| formula | symmetry | case | method | result |
|---|---|---|---|---|
| ScB5As6 | Amm2, #38 | - | GFN1-xTB (tight binding) | frequency of the lowest Γ-point optical mode (negative values denote imaginary frequencies) -429.6 cm^-1 |
| indium monotelluride | P-6m2, #187 | - | PBE+D3(BJ) | frequency of the lowest Γ-point optical mode (negative values denote imaginary frequencies) 17.16 cm^-1 |
| NbTiN2 | P-6m2, #187 | - | SevenNet-l3i5 (machine-learned potential) | frequency of the lowest Γ-point optical mode (negative values denote imaginary frequencies) 156.6 cm^-1 |
| CuPd2Li | Fm-3m, #225 | constrained to the LiPd2Ge lattice | PET-OMAD-S (machine-learned potential) | frequency of the lowest Γ-point optical mode (negative values denote imaginary frequencies) 130.8 cm^-1 |
| PbGaTa6 | Pm-3, #200 | - | PET-OMat-S (machine-learned potential) | frequency of the lowest Γ-point optical mode (negative values denote imaginary frequencies) 52.72 cm^-1 |
| HfW2GeO8 | P4/mmm | - | SevenNet-l3i5 (machine-learned potential) | frequency of the lowest Γ-point optical mode (negative values denote imaginary frequencies) -158.9 cm^-1 |
| Al3AsSb2 | P3m1 | +1.5% shear strain between [0001] and [1-100] | DFT-PBEsol | frequency of the lowest Γ-point optical mode (negative values denote imaginary frequencies) 44.09 cm^-1 |
| tetradymite-type Sb2SeTe2 | R-3m | +0.75% uniaxial strain along [11-20] | PBE+D3(BJ) | frequency of the lowest Γ-point optical mode (negative values denote imaginary frequencies) 48.95 cm^-1 |
| wurtzite magnesium selenide | - | - | DFT-PBEsol | frequency of the lowest Γ-point optical mode (negative values denote imaginary frequencies) 53.83 cm^-1 |
| ordered Ge0.25Si0.75 | R3m, #160 | (0001) biaxial strain, ε = +1% | DFT-PBEsol | frequency of the lowest Γ-point optical mode (negative values denote imaginary frequencies) 88.85 cm^-1 |
| YLaH6O6 | P-6, #174 | - | DFT-PBEsol | frequency of the lowest Γ-point optical mode (negative values denote imaginary frequencies) -195.9 cm^-1; mean clamped-ion dielectric constant 3.484; orientationally averaged refractive index in the long-wavelength limit 1.867; double refraction (ne − no) 0.072 |
| K4SnS4 | P-43m | - | DFT-PBEsol | frequency of the lowest Γ-point optical mode (negative values denote imaginary frequencies) 45.15 cm^-1; mean clamped-ion dielectric constant 3.702; orientationally averaged refractive index in the long-wavelength limit 1.924; double refraction (ne − no) 0.000 |
| Ca2Mg4PBi3 | Cm, #8 | - | PET-MAD-S 1.6+D3(BJ) (machine-learned potential) | frequency of the lowest Γ-point optical mode (negative values denote imaginary frequencies) 47.08 cm^-1 |
| NiAg | R-3m | +1.5% uniaxial strain along [0001] | DFT-PBEsol | frequency of the lowest Γ-point optical mode (negative values denote imaginary frequencies) 108.1 cm^-1 |
| zinc-blende indium nitride | - | (001) biaxial strain, ε = -2.4% | PBE+D3(BJ) | frequency of the lowest Γ-point optical mode (negative values denote imaginary frequencies) 453.4 cm^-1 |
| Ti2ScTlS6 | Pmm2, #25 | - | DFT-PBE | frequency of the lowest Γ-point optical mode (negative values denote imaginary frequencies) 32.57 cm^-1 |
| GeTi2O6 | C222 | - | DFT-PBE | frequency of the lowest Γ-point optical mode (negative values denote imaginary frequencies) -33.91 cm^-1; mean clamped-ion dielectric constant 3.238 |
| NaPAsI | P4mm, #99 | - | DFT-PBEsol | frequency of the lowest Γ-point optical mode (negative values denote imaginary frequencies) 52.46 cm^-1 |
| Ga2Th | I41/amd, #141 | (001) biaxial strain, ε = -0.8% | DFT-r2SCAN | frequency of the lowest Γ-point optical mode (negative values denote imaginary frequencies) 56.55 cm^-1 |
| ordered AlP0.5As0.25Sb0.25 | Pmm2, #25 | ε = +2% along [010], all other strain components zero | GFN1-xTB (tight binding) | frequency of the lowest Γ-point optical mode (negative values denote imaginary frequencies) 44.38 cm^-1 |
| PtSnSe4 | - | 2D sheet, in-plane εxx = εyy = -2% | PET-MAD-S 1.6 (machine-learned potential) | frequency of the lowest Γ-point optical mode (negative values denote imaginary frequencies) 78.50 cm^-1 |
| Ga2GeSiO7 | Cm | - | SevenNet-0+D3(BJ) (machine-learned potential) | frequency of the lowest Γ-point optical mode (negative values denote imaginary frequencies) -32.05 cm^-1 |
| hexagonal tungsten disilicide | - | (11-20) biaxial strain, ε = -1% | DFT-r2SCAN | frequency of the lowest Γ-point optical mode (negative values denote imaginary frequencies) 163.7 cm^-1 |
| PbPd2ZrCa | Cmmm, #65 | - | PET-OMAD-S (machine-learned potential) | frequency of the lowest Γ-point optical mode (negative values denote imaginary frequencies) 47.22 cm^-1 |
| Zn2PBr | R3m, #160 | (0001) biaxial strain, ε = -1% | PET-MAD-S 1.6+D3(BJ) (machine-learned potential) | frequency of the lowest Γ-point optical mode (negative values denote imaginary frequencies) 54.56 cm^-1 |
| CoLiOSe | R3m, #160 | external pressure of 6 GPa | PET-OMat-S (machine-learned potential) | frequency of the lowest Γ-point optical mode (negative values denote imaginary frequencies) 172.8 cm^-1 |
| ZrS3 | P21/m | - | r2SCAN+D3(BJ) | frequency of the lowest Γ-point optical mode (negative values denote imaginary frequencies) 83.34 cm^-1 |
| AlBN2 | P3m1 | at 2 GPa | DFT (LDA) | frequency of the lowest Γ-point optical mode (negative values denote imaginary frequencies) 306.0 cm^-1; mean clamped-ion dielectric constant 4.833 |
| In2B2P3As | Pmm2 | - | PET-MAD-S 1.6 (machine-learned potential) | frequency of the lowest Γ-point optical mode (negative values denote imaginary frequencies) 68.50 cm^-1 |
| half-Heusler yttrium platinum antimonide | - | (001) biaxial strain, ε = -2% | PET-OMat-S (machine-learned potential) | frequency of the lowest Γ-point optical mode (negative values denote imaginary frequencies) 126.2 cm^-1 |
| tantalum diselenide | R-3m, #166 | - | vdW-DF2 | frequency of the lowest Γ-point optical mode (negative values denote imaginary frequencies) 106.3 cm^-1 |
| La2MnAlO6 | P4/mmm | - | CHGNet 0.3.0 (machine-learned potential) | frequency of the lowest Γ-point optical mode (negative values denote imaginary frequencies) -90.20 cm^-1 |